Simulation summary

| Crystal | Symmetry | Case | Method | Result |
|---|---|---|---|---|
| TiW | Cmmm | ε = +3.6% along [001], all other strain components zero | PET-MAD-S 1.6 (machine-learned potential) | energy relative to the unstrained structure 15.69 meV/atom; uniaxial stress (tension positive) 8.199 GPa |
| ZnCdSi2O6 | Cm | -0.75% biaxial strain in the (010) plane | PET-OMat-S (machine-learned potential) | energy relative to the unstrained structure 1.375 meV/atom; avg. in-plane stress (+ = tension) -2.971 GPa |
| La2ScIn9 | P-3m1 | biaxially strained by +1% in the (0001) plane | SevenNet-l3i5 (machine-learned potential) | energy relative to the unstrained structure 1.022 meV/atom; avg. in-plane stress (+ = tension) 0.621 GPa |
| SiO2 | P6222 | -1% biaxial strain in the (0001) plane | PET-MAD-S 1.6 (machine-learned potential) | energy relative to the unstrained structure 1.216 meV/atom; avg. in-plane stress (+ = tension) -1.423 GPa |
| TiVSi4 | Amm2 | biaxially strained by +2.4% in the (010) plane | SevenNet-l3i5 (machine-learned potential) | energy relative to the unstrained structure 7.729 meV/atom; avg. in-plane stress (+ = tension) 3.693 GPa |
| 2H-silicon carbide | - | biaxially strained by -1% in the (0001) plane | DFT-PBE | energy relative to the unstrained structure 4.095 meV/atom; avg. in-plane stress (+ = tension) -6.107 GPa |
| Al2AsSb | R3m | under biaxial strain of +2% in the (11-20) plane, other dimensions fixed | PBEsol+D3(BJ) | energy relative to the unstrained structure 9.752 meV/atom; avg. in-plane stress (+ = tension) 2.899 GPa |
| MgZnO2 | Pmn21 | biaxially strained by -1% in the (001) plane | SevenNet-l3i5 (machine-learned potential) | energy relative to the unstrained structure 1.075 meV/atom; avg. in-plane stress (+ = tension) -1.339 GPa |